First-principles data

Compound  System  Theory  Remark  Result
Ta(NMe2)5 adsorbed on fluorinated rutile TiO2(110), with 5.2 terminal F and 5.2 bridging F per nm²  coverage 0.87 per nm², intact  r²SCAN+rVV10  the gap nearly closes, so it's sensitive to the cell and method; the surface is metastable, as it has a lower form; at best metastable, as a reacted form is lower in r2SCAN+rVV10  Bader charge on the adsorbate (net, positive for electron loss) 0.99 e; VL shift upon adsorption -3.71 eV; size of the Hirshfeld-partitioned spin moment on the adsorbed species 0.96 μ_B
atomic N adsorbed on Rh(111) precovered with 9.9 CO per nm²  1.01 nm² cell  rev-vdW-DF2  -  Bader charge on the adsorbate (net) -0.64 e; change in surface work function after adsorption -0.12 eV; highest-frequency harmonic mode of the adsorbate 534 1/cm
monatomic chlorine adsorbed on the (100) facet of CoSi terminated by both Co and Si after uptake of 5.1 iodine adatoms per square nanometer  1.17 nm² cell  rev-vdW-DF2  the layer rearranges into a higher form than its reference, and a lower one may exist; the search may have missed a lower arrangement of the layer  Bader charge on the adsorbate (net) -0.73 e; change in surface work function after adsorption 0.11 eV; highest-frequency harmonic mode of the adsorbate 293 1/cm
BOC(CF3)(CHC(CF3)(O)) on the (100) surface of iridium  -  rev-vdW-DF2  -  Bader charge on the adsorbate (net) -0.51 e; ΔWF on adsorption, 1.86 nm² per adsorbate 0.19 eV; highest-frequency harmonic mode of the adsorbate 3046 1/cm